Q: What does r²SCAN give for Na$_3$LiZr$_2$Se$_6$ (space group C2/m, No. 12)?
A: The mean Bader basin volume (Na) is 9.4 Å³, the mean Bader basin volume (Li) is 4.0 Å³, the mean Bader basin volume (Zr) is 13.5 Å³ and the mean Bader basin volume (Se) is 36.5 Å³.

Q: What does r²SCAN give for CuCrTaO$_6$ (space group P4$_2$nm, No. 102)?
A: The mean spins with what they induce (Cu) is 1.61 μB and the mean spins with what they induce (Cr) is 1.62 μB.